Calculated properties

Σ59 (553)[1-10] symmetric tilt grain boundary in CsCl-type RuAl by RPBE (remark: not checked against measurements) => specific grain boundary energy 1.320 J m-2
p(2×2) asymmetric-dimer phase of clean Si₀.₅Ge₀.₅(100), O atom (bonded to C, and to Si of the surface) of intact adsorbed hexafluoroacetylacetone (enol), coverage 0.82 per nm² by PBEsol ΔSCF on r²SCAN+rVV10 geometries (remark: its lab check passed, but had no case like this; one random arrangement of the alloy) => E_B(O 1s) (adsorbate-free surface E_vac = 0, calibrated to one experimental line) 537.32 eV
(101) face of alpha-cristobalite SiO₂ carrying 4.9 hydroxyls per square nanometre as single silanols, O atom (in C2H8GaHfO3; bonded to H and Hf; accepting an H bond from O) of the adsorbed product of the step Hf-O-H* + GaMe3 → Hf-O-GaMe2* + CH4 (earlier: HfCl4 binds at O-H and loses Cl as HCl, then H2O replaces the grafted group's Cl with OH, releasing HCl (three times)), coverage 0.61 per nm² by PBEsol ΔSCF on r²SCAN+rVV10 geometries (remark: not checked against measurements; the product may have lower forms) => O 1s binding energy shift relative to O bonded to 2 H in gas-phase H₂O -2.13 eV
extra Ga atom in PSG with P:Si = 1:8, Fermi level at mid-gap by r²SCAN+rVV10 on r²SCAN geometries (remark: not checked against measurements; the glass is a bond-switching model) => ground-state charge state 1 e